Task: estimate the r2SCAN on r2SCAN+rVV10 geometries result for a surface Zr atom (bonded to 6 O, and to S of the adsorbate; 1.2 Å below the adsorbate-free surface's top heavy atom) beside reacted PhSH (split into C6H5S (on Zr) and H (on O)) on hydroxyl-covered monoclinic ZrO2(-111) with a bridging OH density of 4.5 × 10¹⁴ cm⁻² (0.75 nm⁻² coverage) (remark: other products may be lower).
Answer: Bader charge of Zr (ground state) 2.62 e and Bader charge of Zr (with the core hole, counting its charge) 2.60 e

Task: estimate the r²SCAN result for substitutional Zr solute on the Ru site at the (0001) growth fault (I1) in Ru (ruthenium) (space group #194).
Answer: Bader charge of Zr (on the site nearest the fault plane) 1.58 e, distance from Zr to its nearest atom (on the site nearest the fault plane) 2.731 Å, Bader charge of Zr (far from the fault) 1.57 e, distance from Zr to its nearest atom (far from the fault) 2.707 Å and relaxation volume (far from the fault) 6.8 Å³

Task: estimate the r²SCAN result for Zr_Pt at the (111) CTB in Pt (platinum) (space group #225).
Answer: Bader charge of Zr (on the site nearest the fault plane) 1.94 e, distance from Zr to its nearest atom (on the site nearest the fault plane) 2.789 Å, Bader charge of Zr (far from the fault) 1.94 e, distance from Zr to its nearest atom (far from the fault) 2.781 Å and relaxation volume (far from the fault) 4.2 Å³

Q: What does r2SCAN on r2SCAN+rVV10 geometries give for a Zr atom (in C9H17N2Zr; bonded to 2 N and 5 C, and to 3 O of the surface) of the adsorbed product of the step O-H* + ZrCp(NMe2)3 → O-Zr(C5H5)(NMe2)2* + HNMe2 on hydroxylated α-Al2O3(0001) surface with 15.3 bridging OH groups per nm² (0.73 nm⁻² coverage) (remark: the product may have lower forms)?
A: The Bader charge of Zr (ground state) is 2.46 e, the Bader charge of Zr (with the core hole, counting its charge) is 2.35 e and the adsorbate's gain of Bader electrons with the core hole (which overstates the charge transfer) is 0.30.

Q: What does r²SCAN give for a Zr atom (bonded to 7 O at 2.10 to 2.27 Å; 5.0 Å into the orthorhombic Hf0.5Zr0.5O2 from the electrode's outer plane that the polarization points towards) in a stack of TiN(111)/o-Hf0.5Zr0.5O2/TiN(111) heterostructure with extra O at an areal density of 5.6 nm⁻² (remark: one small model of the interface; the oxide has a head-to-head domain wall)?
A: The Bader charge of Zr (ground state) is 2.27 e.

Q: What does r2SCAN on r2SCAN+rVV10 geometries give for a Zr atom (in Cl2HOZr; bonded to O and 2 Cl, and to 2 O of the surface) of the adsorbed product of the step O-ZrCl3* + H2O → O-ZrCl2(OH)* + HCl (earlier: ZrCl4 binds at O-H and loses Cl as HCl) on OH-terminated amorphous InGaZnO4 (6.9 OH nm⁻²) (0.86 nm⁻² coverage) (remark: one small patch, and a learned potential made the glass; the surface is metastable, as it has a lower form; the product may have lower forms)?
A: The Bader charge of Zr (ground state) is 2.52 e, the Bader charge of Zr (with the core hole, counting its charge) is 2.51 e and the adsorbate's gain of Bader electrons with the core hole (which overstates the charge transfer) is 0.50.

Task: estimate the r2SCAN on r2SCAN+rVV10 geometries result for a Zr atom (in C9H17N2Zr; bonded to 2 N and 5 C, and to N of the surface) of the adsorbed product of the step N-H* + ZrCp(NMe2)3 → N-Zr(C5H5)(NMe2)2* + HNMe2 on β-Si3N4 (0001) facet functionalized with NH2 at 6.0/nm² and NH at 6.0/nm² (0.67 nm⁻² coverage) (remark: the product may have lower forms).
Answer: Bader charge of Zr (ground state) 2.30 e, Bader charge of Zr (with the core hole, counting its charge) 2.18 e and adsorbate's gain of Bader electrons with the core hole (which overstates the charge transfer) 0.28

Q: What does r²SCAN give for Zr_Al at the (110) APB in NiAl (nickel monoaluminide) (space group #221) (fault vector 1/2[1-11], slid laterally off the ideal configuration)?
A: The Bader charge of Zr (on the site nearest the fault plane) is 1.39 e, the distance from Zr to its nearest atom (on the site nearest the fault plane) is 2.516 Å, the Bader charge of Zr (far from the fault) is 1.47 e, the distance from Zr to its nearest atom (far from the fault) is 2.556 Å and the relaxation volume (far from the fault) is 10.6 Å³.